clean (110) facet of Mo, reaction Mo(C6H6)2 → C12H11Mo* + H* (by C-H scission) at a full inhibitor layer of aniline (bound by aniline → C6H6N* + ½ H2; 2.6 per nm²), 1.54 nm² cell
functional: r²SCAN+rVV10
remark: an unconfirmed saddle; the inhibitors move aside, over an unknown barrier
Bader charge of the reacting Mo atom at the transition state: 0.45 e
Bader charge of the reacting C atom at the transition state: -0.29 e
Bader charge of the reacting H atom at the transition state: -0.16 e

clean (110) facet of W, reaction MoO2Cl2 → MoO2Cl* + Cl* at a full inhibitor layer of aniline (bound by aniline → C6H6N* + ½ H2; 2.0 per nm²), 1.48 nm² cell
functional: r²SCAN+rVV10
remark: an unconfirmed saddle
Bader charge of the reacting Mo atom at the transition state: 1.20 e
Bader charge of the reacting Cl atom at the transition state: -0.66 e

β-Si3N4(0001) with 6.0 OH and 6.0 NH per nm², carrying the product of Mo(CO)6 → Mo(CO)5* + CO, reaction Mo(CO)5* + H2 → Mo(CO)4(H2)* + CO, 1.50 nm² cell
functional: r²SCAN+rVV10
remark: the slab has a lower form
Bader charge of the reacting Mo atom at the transition state: 1.40 e
Bader charge of the reacting C atom at the transition state: 1.17 e

amorphous Ta2O5 with 4.7 OH per nm², carrying the product of Mo(CO)6 → Mo(CO)5* + CO, reaction Mo(CO)5* + H2 → Mo(CO)4(H2)* + CO, 1.27 nm² cell
functional: r²SCAN+rVV10
remark: one patch of a glass that a learned potential made; the reference surface relaxed to a lower form; the saddle may be that of another motion; the slab has a lower form
Bader charge of the reacting Mo atom at the transition state: 1.53 e
Bader charge of the reacting C atom at the transition state: 1.21 e

clean (0001) facet of Co, reaction MoCl5 → MoCl4* + Cl* at a full inhibitor layer of (dimethylamino)trimethylsilane (bound by SiMe3(NMe2) → SiC5H14N* + ½ H2; 2.0 per nm²), 1.47 nm² cell
functional: r²SCAN+rVV10
remark: an unconfirmed saddle; the inhibitors move aside, over an unknown barrier
Bader charge of the reacting Mo atom at the transition state: 1.24 e
Bader charge of the reacting Cl atom at the transition state: -0.59 e

Ru(0001)-(2×2)-O (0.25 ML, hcp sites), reaction MoO2Cl2 → MoOCl2* + O*, 1.01 nm² cell
functional: r²SCAN+rVV10
Bader charge of the reacting Mo atom at the transition state: 1.97 e
Bader charge of the reacting O atom at the transition state: -0.89 e

α-cristobalite SiO2(101) with single silanols (one OH per surface Si) at 4.9 per nm², reaction O-MoCl4* + H2 → O-MoHCl3* + HCl (co-reactant's ligand exchange; following O-H* + MoCl5 → O-MoCl4* + HCl; the grafted Mo is bonded to one O of the surface), 1.63 nm² cell
functional: r²SCAN+rVV10
Bader charge of the reacting Mo atom at the transition state: 2.18 e
Bader charge of the reacting Cl atom at the transition state: -0.43 e